Calculated properties

Calculations on an O vacancy filled by one H in amorphous In-Ga-Zn oxide, In:Ga:Zn atomic ratio 1:1:2 with hybrid DFT (HSE06) (remark: a learned potential made the glass; not checked against measurements) yield a σ of the lowest single-hop energy barrier over sites, metal-bound H → hydroxyl, charge +1 of 0.32 eV and a standard deviation over sites of the lowest single-hop migration barrier for H moving between metal atoms, charge state +1 of 0.74 eV.
Calculations on interstitial H in a-InGaZnO4 at a reduced density of 5.24 g/cm³ with HISS (remark: a learned potential made the glass; not checked against measurements; in r2SCAN it would probably ionise first at some sites) yield a standard deviation over sites of the lowest single-hop migration barrier for H moving between metal atoms, charge state -1 of 0.32 eV.
Calculations on an O vacancy holding one H in amorphous In-Zn oxide (In:Zn = 2:1) with HISS (remark: a learned potential made the glass; not checked against measurements; in r2SCAN it would probably ionise first at some sites) yield a σ of the lowest single-hop energy barrier over sites, metal-bound H → hydroxyl, charge +1 of 0.34 eV and a standard deviation over sites of the lowest single-hop migration barrier for H moving between metal atoms, charge state +1 of 0.48 eV.
With hybrid DFT (HSE06), we obtain for an O vacancy holding two H in amorphous In-Ga oxide (In:Ga = 3:1) (remark: a learned potential made the glass; not checked against measurements; in r2SCAN it would probably ionise first at some sites) a standard deviation over sites of the lowest single-hop migration barrier for H moving between metal atoms, charge state 0 of 0.26 eV.
With HISS, we obtain for an O vacancy occupied by two H in amorphous In-Ga-Zn oxide with In:Ga:Zn = 1:2:1 (remark: a learned potential made the glass; not checked against measurements; a larger cell would probably lower r2SCAN's barrier at some sites) a H2 formation barrier standard deviation over sites (lowest single hop from two metal-bound H, defect charge 0) of 0.26 eV.
With hybrid DFT (HSE06), we obtain for V_O in a-In-Ga-Zn-O (In:Ga:Zn = 2:1:2) (remark: a learned potential made the glass; not checked against measurements) a site-to-site standard deviation of the minimum single-hop vacancy migration barrier, q = +2 of 0.29 eV.
With DD-PBE0, we obtain for O vacancy in a-In2O3 (remark: a learned potential made the glass; not checked against measurements; only 4 of 28 sites gave a value; in r2SCAN it would probably ionise first at most sites; a larger cell would probably lower r2SCAN's barrier at most sites) a site-to-site standard deviation of the minimum single-hop vacancy migration barrier, q = 0 of 0.80 eV.
Calculations on V_O in amorphous In-Ga-O (In:Ga = 2:1 at. ratio) with HSE06 (relaxed in HSE06) (remark: a learned potential made the glass; not checked against measurements) yield a site-to-site standard deviation of the minimum single-hop vacancy migration barrier, q = +2 of 0.36 eV.